crystal, symmetry, method, ΔE_f [eV per atom]
BiSb7P6Se2, Cm, PET-OMat-S (machine-learned potential), 0.05